Computed values

mBJ gives CrAlH6 in R-3 a largest atomic spin magnetic moment of 2.897 μB.
MACE-MPA-0 (machine-learned potential) predicts that Sr2MgAl2In in Cm has an E_f of -0.26 eV atom⁻¹.
hybrid DFT (HSE06) gives CaIrRuGe2 in I-4m2 a lowest optical phonon frequency at Γ (imaginary shown as negative) of 133.8 cm-1.
BEEF-vdW predicts that SnSi5 in I-4m2 (at 3 GPa) has a volume of 21.9 Å3/atom.
DFT (PBEsol) predicts that hexagonal Mn3Sn in P6_3/mmc has a lowest optical phonon frequency at Γ (imaginary shown as negative) of 84.86 cm-1.
DFT (PBEsol) gives BaHfSbP in Cm a longitudinal sound velocity vl (polycrystalline) of 3.816 km s⁻¹, a speed of sound (shear waves, polycrystal) of 2.107 km s⁻¹ and a Debye characteristic temperature from elastic data of 232.8 K.
DFT (PBEsol) gives IrSi2 in P-62m (same cell size and shape as IrGa2) an average nearest-neighbor distance of 2.583 Å and an avg. 1NN shell distance (Si site) of 2.799 Å.
r²SCAN-L predicts that LaMoN3 in Pmc2_1 has a volume of 13.8 Å3/atom.
r²SCAN+rVV10 predicts that ordered Mg0.2Cd0.4Zn0.4O in R3m (under biaxial strain of +2% in the (10-10) plane, other dimensions fixed) has a calculated band gap Eg of 0.61 eV.
DFT (PBEsol) predicts that Ru2Ni3Ag in P4/mmm has a lowest optical phonon frequency at Γ (imaginary shown as negative) of 90.29 cm-1.
SCAN+rVV10 gives In3Al2SbSe6 in C2/m (remark: doubtful: it includes the strain energy of another functional's geometry) an E_f of -0.53 eV atom⁻¹.
DFT (PBEsol) gives Sc2PdAl6 in P-3m1 a lowest optical phonon frequency at Γ (imaginary shown as negative) of 100.4 cm-1.
PET-OMat-S (machine-learned potential) gives ZrIn2Zn in I4/mmm (remark: without LO-TO splitting) an ω_max(Γ) of 174 cm-1.
SG4 gives cubic perovskite CsYbCl3 in Pm-3m (+2.4% uniaxial deformation along [110], cell otherwise fixed) (remark: 4f levels left out) an energy difference ΔE with respect to the unstrained lattice of 2.352 meV per atom and a uniaxial stress σ (positive in tension) of 1.125 GPa.
DFT (r2SCAN) gives YTi2 in R-3m a volume of 21.6 Å3/atom.
OFR2 predicts that cubic perovskite BaMoO3 in Pm-3m (+0.5% axial strain in the [001] direction) has a volume of 13.0 Å3/atom.